## non-crystalline InGaZnO4 formed by cooling at 270 kelvin per picosecond, O atom (of a hydroxyl; neighbours Ga at 1.92 Å (which has 4 O), Ga at 2.12 Å (5 O), Zn at 2.28 Å (5 O); H at 1.014 Å; 1.01 Å from the defect) at interstitial H (charge -1; as a hydroxyl; nearest metals Ga at 2.5 Å, Ga at 2.6 Å, Zn at 2.6 Å, In at 2.7 Å and Ga at 2.8 Å)
DFT (r2SCAN) results
remark: such values missed their lab check; a learned potential made the glass; it may ionize in a larger cell; metals trap two of the electrons, and in HSE06 such forms are almost never as stable as charge +1; includes a lasting rearrangement of the glass; the sign means little, as η is near 1
quadrupole coupling C_Q of ¹⁷O: 3.95 MHz
field-gradient asymmetry η: 0.87